First-principles data

When SnGe₃S₂Se₂ (space group R3m, #160) (under biaxial strain of -0.5% in the (0001) plane) is calculated with SG4, the strain energy per atom is 0.394 meV per atom and the ⟨σ∥⟩ (tension positive) is -0.521 GPa. We ran MACE-MPA-0+D3(BJ) (machine-learned potential) on 2H-WSe₂ (space group P6₃/mmc, #194) (-0.5% strain applied along the [112̄0] axis) and found that its strain energy per atom is 0.301 meV per atom and its uniaxial normal stress (compression negative) is -0.948 GPa. When HgHfCl6 (space group R-3) (+3% uniaxial strain along [0001]) is calculated with r2SCAN, the strain energy per atom is 2.638 meV per atom and the uniaxial normal stress (compression negative) is 1.109 GPa. We ran optB86b-vdW on W₃MoO₁₂ (space group Pm, #6) (under biaxial strain of +1.6% in the (001) plane) and found that its strain energy per atom is 6.317 meV per atom and its ⟨σ∥⟩ (tension positive) is 4.629 GPa. When wurtzite GaN (-1.2% strain applied along the [112̄0] axis) is calculated with rMS-RPBEl, the strain energy per atom is 1.324 meV per atom and the uniaxial normal stress (compression negative) is -2.974 GPa. When MoW₃S₄O₄ (space group Pm, #6) (ε = -3% along [100], all other strain components zero) is calculated with r2SCAN+D3(BJ), the strain energy per atom is 15.96 meV per atom and the uniaxial normal stress (compression negative) is -12.00 GPa. We ran CHGNet 0.3.0 (machine-learned potential) on In₃AuBa₂ (space group Cm, #8) (under biaxial strain of +1.5% in the (001) plane) and found that its strain energy per atom is 1.068 meV per atom and its ⟨σ∥⟩ (tension positive) is 0.360 GPa. We ran PBEsol on InGa3N4 (space group P-4m2) (+2.25% uniaxial strain along [100]) and found that its strain energy per atom is 4.161 meV per atom and its uniaxial normal stress (compression negative) is 5.066 GPa. We ran MACE-MPA-0 (machine-learned potential) on Na₃TeF (space group Pm3̄m, #221) (-2.4% biaxial strain parallel to (001), zero out-of-plane strain) and found that its strain energy per atom is 7.494 meV per atom and its ⟨σ∥⟩ (tension positive) is -2.383 GPa. When Ga2SeS (space group R3m) (-0.5% uniaxial strain along [1-100]) is calculated with rVV10, the strain energy per atom is 0.160 meV per atom and the uniaxial normal stress (compression negative) is -0.428 GPa. When Cu3Au-type NiPt₃ (sheared by +2.25% between the [110] and [001] axes) is calculated with HSE06 (remark: doubtful: the cells may be in different spin or electronic states, so their differences needn't come from the stated change), the strain energy per atom is -123.4 meV per atom. We ran GFN1-xTB (tight binding) on Si₂GeSn (space group Cm, #8) (-1.5% strain applied along the [010] axis) and found that its strain energy per atom is 1.179 meV per atom and its uniaxial normal stress (compression negative) is -1.120 GPa. When Zn₂SiO₄ (space group I4̄2m, #121) (ε = +1% along [001], all other strain components zero) is calculated with r2SCAN, the strain energy per atom is 0.416 meV per atom and the uniaxial normal stress (compression negative) is 1.351 GPa. We ran Tersoff (force field) on SC16 GaAs (ε = +3% along [001], all other strain components zero) and found that its strain energy per atom is 7.680 meV per atom and its uniaxial normal stress (compression negative) is 3.920 GPa. When Hf2N2S (space group Immm) (-3.6% uniaxial strain along [010]) is calculated with PET-OMat-S (machine-learned potential), the strain energy per atom is 13.85 meV per atom and the uniaxial normal stress (compression negative) is -7.293 GPa. When AlB₂N₃ (space group I4̄m2, #119) (+2.25% biaxial strain parallel to (110), zero out-of-plane strain) is calculated with PBEsol+D3(BJ), the strain energy per atom is 16.04 meV per atom and the ⟨σ∥⟩ (tension positive) is 15.11 GPa. When TiSi₃C₄ (space group Amm2, #38) (under biaxial strain of +1% in the (001) plane) is calculated with PBEsol, the strain energy per atom is 2.184 meV per atom and the ⟨σ∥⟩ (tension positive) is 3.202 GPa. We ran r2SCAN on Cd₄BeMgSe₂Te₄ (space group C2, #5) (-1% strain applied along the [010] axis) and found that its strain energy per atom is 0.259 meV per atom and its uniaxial normal stress (compression negative) is -0.272 GPa. When In₃Sc₄N₇ (space group R3m, #160) (-4.5% strain applied along the [0001] axis) is calculated with PET-OMat-S+D3(BJ) (machine-learned potential), the strain energy per atom is 23.94 meV per atom and the uniaxial normal stress (compression negative) is -14.22 GPa. When BSi₂As (space group I4̄2d, #122) (under biaxial strain of +1% in the (100) plane) is calculated with SOGGA, the strain energy per atom is 2.111 meV per atom and the ⟨σ∥⟩ (tension positive) is 2.074 GPa. We ran PBEsol on GaIn₂AsSb₂ (space group P3m1, #156) (under biaxial strain of +1.5% in the (0001) plane) and found that its strain energy per atom is 4.093 meV per atom and its ⟨σ∥⟩ (tension positive) is 1.424 GPa. We ran PET-OMat-S (machine-learned potential) on CaPb2SnTe4 (space group P2/m) (-1.2% uniaxial strain along [001]) and found that its strain energy per atom is 0.600 meV per atom and its uniaxial normal stress (compression negative) is -0.458 GPa. When pyrite-type PtSb₂ (under biaxial strain of -0.75% in the (001) plane) is calculated with HSE06, the strain energy per atom is 2.330 meV per atom and the ⟨σ∥⟩ (tension positive) is -2.254 GPa. We ran LDA on PbSnSSe (space group P2/m) (-1.5% uniaxial strain along [100]) and found that its strain energy per atom is 1.130 meV per atom and its uniaxial normal stress (compression negative) is -0.923 GPa.